Within PBEsol+DMFT at 600 K, CaPbMnO4 [Aea2] (double counting: following, kelvin: 600) is found to have a magnetic-ion character at the poorer band edge in DMFT, set to 0 if gapless or if a wide band determines the gap of 8 %.
Within PBEsol+DMFT at 600 K, BeMnCl4 [I-4] (double counting: following, kelvin: 600) is found to have a magnetic-ion character at the poorer band edge in DMFT, set to 0 if gapless or if a wide band determines the gap of 35 % and an average long-lived magnetic moment of the Mn atoms from DMFT of 4.9 μB.